First-principles data

TiMnTe₈ (space group P422)
functional: DFT (LDA)
total magnetic moment per atom: 0.3 μB per atom